Ni [Fm3̄m] by PBE => unit cell dimension a 3.518 Å, ρ 8.955 g/cm3, mean distance to the closest neighbouring atom 2.487 Å; vs measured: a = 3.52 Å (fcc, 298 K), density = 8.8 g/cm³ (fcc, 298 K)
Ga₃CoSm₈ [P6₃mc] by PBE => unit cell dimension a 10.28 Å, lattice parameter c 7.037 Å